Calculated properties

Q: What does HSE06-D3(BJ) on r2SCAN+rVV10 geometries give for a single ZrSe₂ sheet on a polar monolayer Ga₂Se₃ substrate of the α-In₂Se₃ structure type (1×1-on-1×1 interface, polar layer strained to the common lattice, its dipole toward ZrSe₂ relative to its dipole pointing away) (remark: not checked against measurements)?
A: The change in energy is 1.24 meV/Å².

Q: What does rev-vdW-DF2 give for monolayer GaS on a polar monolayer of CuInP2S6 (√3×√3 on 1×1 cells, rotated by 30°, the polar layer strained to fit, as the polar layer's dipole switches from away from GaS to toward it) (remark: not checked against measurements)?
A: The change in energy is -1.51 meV/Å², the change in the electrostatic potential step (vacuum above minus below) is 0.903 V and the change in the mean electrostatic potential at GaS's atoms relative to the polar layer's is 0.491 V.

Q: What does optB86b-vdW give for monolayer H-MoTe2 on a polar monolayer of CuInP2S6 (√3×√3 on 1×1 cells, rotated by 30°, the polar layer strained to fit, as the polar layer's dipole switches from away from H-MoTe2 to toward it) (remark: not checked against measurements)?
A: The change in energy is -1.45 meV/Å², the change in the electrostatic potential step (vacuum above minus below) is 0.901 V, the change in the valence band offset (H-MoTe2's edge minus the polar layer's) is -0.393 eV, the change in the conduction band offset (H-MoTe2's edge minus the polar layer's) is -0.545 eV and the change in the mean electrostatic potential at H-MoTe2's atoms relative to the polar layer's is 0.489 V.